Simulation summary

lanthanum ferroborate (space group #155), temperature: 600 | Boltzmann equation in the hybrid HSE06 (remark: without scattering by spins) | average lattice thermal conductivity at 600 K from the Boltzmann transport equation (HSE06): 2.29 W m-1 K-1 | lattice thermal conductivity along the least conductive direction at 600 K (BTE, HSE06): 2.07 W m-1 K-1 | highest-to-lowest directional ratio of lattice thermal conductivity κl at 600 K obtained by solving the BTE with HSE06: 1.16